DFT results

* orthorhombic Mg2Zn4S5Se (Pmm2, #25): BEEF-vdW (remark: doubtful: the gap is so narrow that the bands may be inverted) hole mass (harmonic mean over directions) 0.499 m_e